Calculated properties

Within RPA@r2SCAN, rhombohedral WMoNb₂V₂P₆ (R3) is found to have an excess enthalpy over a mechanical mixture of R3 VNbMoP₃ and R3 VNbWP₃ of -3.780 meV per atom.